PBEsol predicts that Co2PtPd (Pmmm) (+1.5% biaxial strain in the (001) plane) has a calculated band gap E_g of 0.00 eV.
PBEsol gives CdBiS2Cl (Pnma, No. 62) (under biaxial strain of -1% in the (100) plane) a ΔE vs. the undeformed cell of 1.077 meV atom⁻¹ and an average in-plane stress (σ_xx + σ_yy)/2 (tensile > 0) of -0.653 GPa.